Er₂Pd₂In [P4/mbm, tetragonal], (100) facet, outermost layer In, subsurface Pd by r2SCAN meta-GGA => work function 4.16 eV
ordered CdTe₀.₈₇₅Se₀.₁₂₅ [F4̄3m, cubic], Te-on-Se antisite (TeSe), in the growth limit that most favours this defect by r²SCAN+rVV10 with HSE06 band edges (remark: Its formation energy is below zero at every Fermi level, so either the crystal takes up this defect in bulk, or a competing phase that would limit it isn't listed) => defect formation energy at mid-gap -0.13 eV
Al4(P2S6)3 [C2], (001) surface, ending in 9 S over 3 P by r²SCAN+rVV10 => surface relaxation Δz of the outer S atoms (relative to the slab center, outward positive) 0.01 Å
TaNbInC [P6̄m2, hexagonal], (101̄1) facet, outermost layer C, subsurface In and Nb by r2SCAN meta-GGA => work function 4.38 eV
BaSi6ON8 [Imm2], Ba vacancy by DD-RSH-CAM => ε(-1/-2) − Ev 2.13 eV, Ec − ε(-1/-2) 4.59 eV
BaMn₃(PO₄)₃ [Imma, orthorhombic], (010) facet, outermost layer a half layer of O, subsurface a half layer of BaPO₂, a half layer of O and MnO₂ by r2SCAN meta-GGA => surface relaxation Δz of the outer O atoms (relative to the slab center, outward positive) -0.19 Å
FeSi-type RuSi [P213], Sb on Si's site by r²SCAN with HSE06 band edges (remark: further charges may be stable) => number of unpaired electrons (q = +1) 0.00, number of unpaired electrons (q = 0) 1
NaAg₃O₂ [Ibam, orthorhombic], (011) facet, outermost layer a half layer of Na, subsurface O, from the bulk band edges by r2SCAN meta-GGA => ionization energy 3.95 eV
ordered CaGe₀.₅Si₀.₅N₂ [I4̄, tetragonal], Ca monovacancy (VCa), 2c site (0, 0.5, 0.25) by DD-RSH-CAM => ε(-1/-2) − Ev 1.33 eV, Ec − ε(-1/-2) 4.23 eV
RuSeS [P2₁3, cubic], (100) facet, outermost layer SeS, subsurface Ru, from the bulk band edges by HSE06 hybrid DFT => E_vac − E_CBM 4.42 eV
GdRh₃B₂ [P6/mmm, hexagonal], (0001) facet, outermost layer 3 Rh, subsurface GdB₂ by r2SCAN meta-GGA => work function 4.74 eV
Ta₂RhS₆ [C2/m, monoclinic] by r²SCAN+rVV10 => interlayer spacing in the crystal 5.93 Å, shortest interlayer contact 3.38 Å